First-principles data

| Formula | Space group | System | Theory | Remark | Result |
|---|---|---|---|---|---|
| amorphous In-Ga-Zn-O (In:Ga:Zn = 1:3:6) | - | O atom (bonded to 1 In and 3 Zn; 3.84 Å from the defect) at interstitial H (charge +1; as a hydroxyl; nearest metals Ga at 2.4 Å, In at 2.6 Å, In at 2.6 Å, Zn at 2.7 Å and Zn at 2.9 Å) | HSE06 on r2SCAN geometries | such values missed their lab check; a learned potential made the glass | quadrupole coupling C_Q of ¹⁷O 1.54 MHz |
| TiO2 (structure type: anatase) | - | epitaxial (001) film at 0% misfit strain, I41/amd symmetry, undistorted anatase axes with a ≤ b, single-domain state at 0 K, strain held fixed | DFT-PBEsol | the same calculation in r2SCAN+rVV10 missed its lab check | mean static permittivity 51.9; static permittivity normal to the film 29.6; static permittivity along a 63.1; static permittivity along b 63.1; static permittivity along c 29.6 |
| H⁻ + ZrCl2⁺ ion-pair channel of gas-phase ZrHCl2 under electron impact | - | - | ωB97M-V//ωB97X-D3(BJ) | not checked against measurements | thermochemical threshold energy at 0 K 9.56 eV |
| SiBrCH3 on Si-terminated Mo3Si(110) | - | - | rev-vdW-DF2 | this method missed its lab check; some starts fell apart, so it may be short-lived | formation energy (against CH4(g), SiH4(g), HBr(g) and H2(g)) -1.71 eV |
| one CH4 molecule on free-standing monolayer h-BN with a ten-atom hole (two fused rings) whose 8 rim atoms each carry one H | - | TS geometry for translocation, relaxed defect not the same on both sides, one termed the upper side | r2SCAN+rVV10 | - | harmonic wavenumber of the guest with the sheet held still (7th highest mode) 1334 cm-1; harmonic wavenumber of the guest with the sheet held still (8th highest mode) 1310 cm-1; harmonic wavenumber of the guest with the sheet held still (9th highest mode) 1307 cm-1; harmonic wavenumber of the guest with the sheet held still (10th highest mode) 266 cm-1; harmonic wavenumber of the guest with the sheet held still (11th highest mode) 246 cm-1; harmonic wavenumber of the guest with the sheet held still (12th highest mode) 198 cm-1 |
| PtAl | P213 | Al_Pt–Pt_i complex, lowest-energy configuration found | DFT (r2SCAN) | - | relaxation volume (128-site supercell) 25.5 Å³ |
| gas-phase reaction GeMe3(O2CH) → GeHMe3 + CO2 | - | - | r2SCAN-D4//PBE0-D3(BJ) | not checked against measurements | activation enthalpy at 298 K (one step) 176.8 kJ/mol |
| atomic Cl adsorbed on fluorinated monoclinic ZrO2(001), with 7.5 bridging F per nm² | - | coverage of 0.93 nm⁻² | rev-vdW-DF2//r2SCAN+rVV10 | not checked against measurements | adsorption energy (negative if bound) -1.09 eV; adsorption energy (against half a free Cl2 molecule) 0.32 eV |